Simulation summary

| crystal | space group | method | remark | result | experimental value |
|---|---|---|---|---|---|
| Pm-3m PrHg(110) on P42/n Hf3Ge(110) | - | r2SCAN+rVV10 | - | work of separation W_sep 2.56 J m⁻²; shortest nearest-neighbor distance across the interface 2.93 Å; contact potential across the interface -0.555 eV | - |
| Ag(001) on KBr(001) (rock salt structure) | - | r2SCAN+rVV10 with HSE06 band edges | - | n-SBH 2.12 eV | Ag on KBr: Schottky barrier for electrons = 4.3 eV (single crystal, evaporated Ag contact, photoelectric threshold and Fowler analysis, internal photoemission) |
| P63/mmc BN(0001) on P63/mmc MoTe2(0001), fit 2 | - | r2SCAN+rVV10 | - | work of separation W_sep 0.340 J m⁻²; shortest nearest-neighbor distance across the interface 3.65 Å; interface dipole Δ -0.237 eV | - |
| HfSe2 monolayer in contact with Re(10-10) | - | r2SCAN+rVV10 with HSE06 band edges | this method failed a lab check: a barrier's change between two contacts, against spectra | n-SBH 0.371 eV; p-SBH 0.765 eV | - |
| orthorhombic Gd3NbO7(010)/tetragonal Sr2TiO4(001) interface | - | r2SCAN+rVV10 | - | work of separation W_sep 1.05 J m⁻²; shortest nearest-neighbor distance across the interface 2.22 Å; interface dipole Δ 1.43 eV | - |
| F-43m GaAs(110) on F-43m CdS(110) | - | r2SCAN+rVV10 with HSE06 band edges | - | valence band offset of GaAs with respect to CdS 1.39 eV; conduction band offset of GaAs with respect to CdS 0.590 eV | - |
| SiC(110) [F-43m] on a cubic SrO(100) substrate, lattice match 2 | - | r2SCAN+rVV10 with HSE06 band edges | - | valence band offset of SiC with respect to SrO 1.28 eV; conduction band offset of SiC with respect to SrO -1.28 eV | - |
| fcc Au(100) on top of tetragonal Ba3TiS5(001) | - | r2SCAN+rVV10 with HSE06 band edges | this method failed a lab check: a barrier's change between two metals on one substrate | n-SBH 1.11 eV; p-SBH 1.10 eV | - |
| body-centered tetragonal In(110)/trirutile Bi2MgO6(110) interface | - | r2SCAN+rVV10 | this method failed a lab check: work of separation | work of separation W_sep 4.06 J m⁻² | - |
| Ca2O4Sn | Pbam, #55 | DFT (r2SCAN) | - | calculated band gap 3.52 eV | band gap = 5.05 eV |
| monolayer WTeSe stacked on monolayer PtSSe | - | r2SCAN+rVV10 | - | binding energy per unit area 16.1 meV/Å^2; interlayer spacing 3.49 Å; interface dipole Δ -0.0119 eV | - |
| R-3m TlSbTe2(01-12) on I4122 CdAs2(100) | - | r2SCAN+rVV10 | - | work of separation W_sep 0.645 J m⁻²; shortest nearest-neighbor distance across the interface 2.64 Å; interface dipole Δ 0.398 eV | - |